Computed values

monoclinic Zr3TaCr8 (space group Cm), substitutional Y on the Zr site (next to 12 Cr, 3 Ta and 1 Zr), substituted fraction x = 1/9 by r2SCAN meta-GGA => substitution energy 1.8 eV
triclinic ordered Hg0.5Zn0.5Se (space group P1), neutral Se vacancy (site 3 of 4), 32-atom supercell, referenced to the pure elements by HSE06 hybrid DFT (remark: doubtful: it includes the strain energy of another functional's geometry) => E_form 1.9 eV
Ag3PtF7 (space group Cm), neutral Li interstitial, 33-atom cell, from the pure elements by DFT (PBEsol) => E_form -2.4 eV
orthorhombic B2NP (space group Pmc21) by SCAN (remark: doubtful) => electron effective mass m* 0.43 m_0
monoclinic Ti4TaNb3C8 (space group C2/m), neutral Ti vacancy (site 2 of 2), 48-atom supercell, referenced to the pure elements by HSE06 hybrid DFT (remark: doubtful: it includes the strain energy of another functional's geometry) => E_form 7.0 eV
Ra2BiSb3O12 (space group C2) by r2SCAN meta-GGA (remark: doubtful) => hole effective mass (harmonic mean over directions) 3.723 m_0
rhombohedral Co2Ni3(10-11) slab (space group R-3m), 8.4 Å slab by PBEsol+DMFT => maximum dynamically screened moment of a d shell in the paramagnetic state 1.552 Bohr magnetons, max. d-shell μ_inst 1.851 Bohr magnetons, m*/m_band 3.094
cubic ScTiIrNi (space group F-43m) by HISS => near-Fermi-level density of states (DOS, window half-width ≈ 0.4 eV) 0.504 states/eV per atom
tetragonal KCo2Se2 (space group I4/mmm) by DFT (PBEsol) => total magnetic moment per atom 0.3 Bohr magnetons per atom
monoclinic Ca2NbN3(001) slab (space group C2/c), 10.5 Å slab by HSE06 hybrid DFT => electron affinity (EA) 1.5 eV
tetragonal H4NBr, ultrathin sheet, 2L by mBEEF => hole effective mass (harmonic mean over directions) 7.093 m_0
ScGeTe3, Se substituting for Te (next to 3 Ge and 3 Sc) in a sheet, 1 in 12 by r2SCAN+SOC => work function Φ 5.4 eV
IrIn3 (space group Cmcm), neutral In vacancy (12-fold site), 24-atom cell by r2SCAN meta-GGA => near-Fermi-level density of states (DOS, window half-width ≈ 0.4 eV) 0.402 states/eV per atom
tetragonal TiNi4Cu3(100) slab (space group I4/mmm), 9.1 Å slab by DFT (PBEsol) => near-Fermi-level density of states (DOS, window half-width ≈ 0.2 eV) 0.653 states/eV per atom
tetragonal Hf2ZrC3(110) slab (space group I4/mmm), 9.3 Å slab by r2SCAN meta-GGA => work function Φ 4.0 eV
Zr4NbPd3, (110) thin film, ~7 Å thick, outermost Pd replaced by Ni by r2SCAN meta-GGA => work function Φ 3.9 eV